Computed values

Crystal & Space group & System & Theory & Remark & Result \\
\hline
SrCa2LaAu4(01-12) & R-3m, rhombohedral & outermost layer a half layer of Ca, subsurface 2 Au & DFT-r2SCAN & - & direction-averaged surface stress (tensile positive) 0.5 N/m \\
IrTe6Br3 & R-3c, rhombohedral & Se atom occupying a Br lattice site & r²SCAN+rVV10 with HSE06 band edges & further charges may be stable & acceptor ionization energy (1-/0) 0.55 eV; (1-/0) CTL below the CBM 1.11 eV \\
Ge0.5V0.5O2 & P42/mnm, tetragonal & disordered solid solution & r²SCAN+U & - & V/N 9.6 Å3/atom \\
LaAl0.25Cu0.75O3 & R-3c, rhombohedral & disordered solid solution & DFT-r2SCAN & - & V/N 11.4 Å3/atom \\
ordered Sn0.25Ge0.75Te(11-20) & R3m, rhombohedral & outermost layer a half layer of Ge2Te2, subsurface SnGeTe2 & r²SCAN+rVV10 & - & surface energy per unit area 0.42 J m⁻² \\
La0.5Y1.5BiO2 & I4/mmm & random alloy & DFT-r2SCAN & - & V/N 21.2 Å3/atom \\
Ba14Cu2In4N7(0 0 1) & P2/m, monoclinic & outermost layer a half layer of In, subsurface 2 Ba & r²SCAN+rVV10 & - & work function φ 2.68 eV \\
PbBr3 & C2/m & - & r²SCAN+rVV10 & - & formation energy from the elements -0.74 eV/atom \\
Mg2C3(0 1 0) & C2/m, monoclinic & outermost layer Mg2C3, subsurface Mg2C3, from the bulk band edges & DFT-r2SCAN & - & ionisation energy 4.20 eV \\
LiBeP & P4/nmm & (100) surface, ending in half a plane of LiBeP over LiBeP, from the bulk band edges & DFT-HSE06 & - & ionisation energy 4.76 eV \\
CoPO3F·3H2O(1 0 1) & P-1, triclinic & outermost layer 2 H (out of OH2), subsurface O, FH, O (out of OH2) and OH, from the bulk band edges & DFT-HSE06 & - & electron affinity 2.06 eV \\
K2Ca6Si4O15 & P2/c, monoclinic & Al atom occupying a Si lattice site, Wyckoff position 4g (0.22, 0.21, 0.24) & r²SCAN with HSE06 band edges & - & unpaired electron count at charge 0 1; unpaired electron count at charge -1 0.00 \\
BaIrF6(14-50) & R-3, rhombohedral & outermost layer F (out of BaIrF2), subsurface a half layer of F, a half layer of F, BaIrF (out of BaIrF2) and 2 F & DFT-r2SCAN & - & surface energy per unit area 0.32 J m⁻² \\
CaMg2As2(10-12) & P-3m1, trigonal & outermost layer As, subsurface Mg & DFT-r2SCAN & - & change in distance of the outermost As atoms from the slab midplane on relaxation -0.05 angstrom \\
ScAu3(0 1 0) & Pmmn, orthorhombic & outermost layer a half layer of ScAu, subsurface 2 Au & DFT-r2SCAN & - & surface energy per unit area 1.27 J m⁻² \\
Y6As3PSe2(0 0 1) & C2/m, monoclinic & outermost layer Y, subsurface Se & DFT-r2SCAN & - & work function φ 3.37 eV \\